| crystal | system | method | remark | result |
|---|---|---|---|---|
| gaseous MgClBr | name: bromochloromagnesium | ωB97X-D3(BJ) | - | harmonic vibrational frequency of mode 1 of 4 (ascending order) 103 cm⁻¹; harmonic vibrational frequency of mode 2 of 4 (ascending order) 104 cm⁻¹; harmonic vibrational frequency of mode 3 of 4 (ascending order) 262 cm⁻¹; harmonic vibrational frequency of mode 4 of 4 (ascending order) 594 cm⁻¹ |
| hydroxylated monoclinic HfO2(-111), with 2.3 terminal OH and 2.3 bridging OH per nm² | band of the antisymmetric Hf-O stretch of O bonded to three Hf (mixed with the skeletal bend at Hf bonded to Cl and six O; one mode per cell) at the reacting site before the step O-H* + O-HfCl3* → (O)2HfCl2* + HCl (earlier: HfCl4 binds at O-H and loses Cl as HCl), 1.3 nm² cell | rev-vdW-DF2 | such values missed their lab check in r2SCAN+rVV10 | harmonic frequency 647 cm⁻¹ |